DFT results

Cu2Al4AsPSe4 (space group No. 21) by PET-OMat-S (machine-learned potential) => formation energy -0.6 eV per atom
Ca4MgTe5 (space group No. 71) by mBEEF => formation energy -1.6 eV per atom
6H-BaRuO3 (space group No. 194) by r2SCAN => formation energy -2.1 eV per atom
GeSSe (space group No. 25) by LDA (remark: doubtful: it relaxed to a cell whose proportions differ from the given one's by over 8%) => formation energy -0.3 eV per atom
TaCo (space group No. 194) by HSE06 (remark: doubtful: it includes the strain energy of another functional's geometry) => formation energy 0.1 eV per atom
TiCu9 (space group No. 12) by r2SCAN => formation energy 0.0 eV per atom
Ta2Nb2Se3S3 (space group No. 6) by HSE06 => formation energy -1.1 eV per atom
Pt8Ge (space group No. 139) by PET-MAD-S 1.6 (machine-learned potential) => formation energy -0.1 eV per atom
Au6CuIn2 (space group No. 136) by PBEsol => formation energy -0.1 eV per atom
Cs2NaAs (space group No. 194) by WC (remark: doubtful: it includes the strain energy of another functional's geometry) => formation energy -0.4 eV per atom
Bi4S3OTe2 (space group C222) by SevenNet-l3i5 (machine-learned potential) => formation energy -0.3 eV per atom
HfPtSi (space group No. 62) by vdW-DF3-opt1 => formation energy -1.1 eV per atom